unsupported ultrathin film of alpha-phase Al2O3 (corundum, R-3c) consisting of 7 cation layers parallel to (0001), indexed on a 4.8 × 4.8 × 13.0 Å cell, 2×2 cell, bare, doped with 2 Mg for Al and 1 O vacancy per 78 Å² cell, dopants in the outermost cation layer
functional: PBEsol on r2SCAN+rVV10 geometries
remark: not checked against measurements
solution energy (taking up rock-salt MgO and giving off corundum): 1.023 eV per Mg
change on doping in the vacuum-level step (face near the dopants minus far face): -1.15 eV

a free-standing (100) film of 6 cation layers cut from polar orthorhombic (Pca21) ZrO2, polar axis c, 1×2 cell, bare, doped with 1 Mg for Zr and 1 O vacancy per 51 Å² cell, dopants in the middle layers
functional: one-shot HSE06 on r2SCAN+rVV10 orbitals and geometries
remark: not checked against measurements; the doped film is only metastable; includes a rearrangement of a face
solution energy (taking up rock-salt MgO and giving off monoclinic ZrO2): 1.458 eV per Mg

free-standing TiO2 in the rutile structure (P42/mnm, (110) slab, thickness = 6 cation layers), 2×1 cell, bare, doped with 1 Mg for Ti and 1 O vacancy per 38 Å² cell, dopants in the outermost cation layer
functional: one-shot HSE06 on r2SCAN+rVV10 orbitals and geometries
remark: not checked against measurements
solution energy (taking up rock-salt MgO and giving off rutile TiO2): 1.135 eV per Mg

freestanding (10-10)-oriented film of wurtzite ZnO (P63mc, 6 cation layers thick), 2×1 cell, bare, doped with 1 Mg for Zn per 34 Å² cell, dopants in the middle layers
functional: PBEsol on r2SCAN+rVV10 geometries
remark: not checked against measurements
solution energy (taking up rock-salt MgO and giving off wurtzite ZnO): 0.192 eV per Mg
magnitude of the change on doping in the vacuum-level step: 0.01 eV